PBEsol on r2SCAN+rVV10 geometries predicts that a short-circuited metal-insulator-metal stack (metal: Pt(111), insulator: wurtzite Al0.67Sc0.33N(0001)) (8 cation planes, ordered alloy with zigzag minority-cation chains, fcc Pt in-plane strained to the film, abrupt interfaces and one domain, metal atoms of the top electrode's first plane replaced by Ta, polarization pointing out of the film at the top interface) (remark: not checked against measurements; an electrode reconstructed) has a modification-induced shift of the top electron barrier height relative to the unmodified interface of -0.37 eV.
RPBE on r2SCAN+rVV10 geometries predicts that a short-circuited Mo(110)/Hf0.5Zr0.5O2(001)/Mo(110) capacitor with a polar Pca2_1 film (N = 8 cation planes, ordered solid solution, bcc Mo coherently strained to the film, abrupt single-domain slab, P measured from cubic Fm-3m fluorite, one monolayer of Ru in place of the top electrode's first plane, polarized toward the top interface) (remark: not checked against measurements; an electrode reconstructed) has a modification-induced shift of the top electron barrier height relative to the unmodified interface of 1.03 eV.
PBEsol on r2SCAN+rVV10 geometries predicts that a zero-bias junction of w-Al0.67Sc0.33N(0001) with Ti-terminated TiN(111) on both sides (8 cation planes thick, zigzag ordering of the rarer cation, rock-salt TiN electrode strained to the film, abrupt single-domain, Ru substituted for all metal of the first electrode plane at the top interface, P oriented away from the top interface) (remark: not checked against measurements; the electrode is strained by up to 5.6%; an electrode reconstructed) has a modification-induced shift of the top electron barrier height relative to the unmodified interface of 0.84 eV.
PBEsol on r2SCAN+rVV10 geometries gives a short-circuited W(110)/Hf0.5Zr0.5O2(001)/W(110) capacitor with a polar Pca2_1 film (N = 8 cation planes, ordered solid solution, bcc W coherently strained to the film, abrupt single-domain slab, P measured from cubic Fm-3m fluorite, one monolayer of Nb in place of the top electrode's first plane, polarized toward the top interface) (remark: not checked against measurements) a modification-induced shift of the top electron barrier height relative to the unmodified interface of -0.73 eV.